Simulation summary

## unsupported 8-cation-layer (011) slab cleaved from ferroelectric o-Hf0.5Zr0.5O2 (Pca21), c-axis polarization, alternating hafnium and zirconium planes, NH3 uptake of 3 per 37 Å² per side
PBEsol on r2SCAN+rVV10 geometries results
remark: not checked against measurements
energy of the crystal that it was cut from relative to the bulk monoclinic (P21/c) phase: 55.2 meV per cation

## free-standing (110) slab of tetragonal (P42/nmc) HfO2 with 6 cation layers, indexed in a 3.6 × 3.6 × 5.2 Å basis, double-sided NH3 adsorption, 2 per side per 26 Å² cell
LDA on r2SCAN+rVV10 geometries results
remark: not checked against measurements
energy of the crystal that it was cut from relative to the bulk monoclinic (P21/c) phase: 114.6 meV per cation

## freestanding (011)-oriented nonpolar Pbcn ZrO2 thin film with a thickness of 8 cation layers, indices in the a, b, c = 5.0, 5.6, 5.2 Å setting, adsorbate-free
r2SCAN on r2SCAN+rVV10 geometries results
remark: not checked against measurements
energy of the crystal that it was cut from relative to the bulk monoclinic (P21/c) phase: 125.9 meV per cation